First-principles data

Q: What does HSE06@PBE give for CdSbS2Br in #12?
A: The theoretical Eg (direct) is 2.434 eV.

Q: What does DFT-PBE give for the (111) surface plane of magnesium plumbide in #225 (15.9 Å thick film)?
A: The theoretical band gap is 0.00 eV.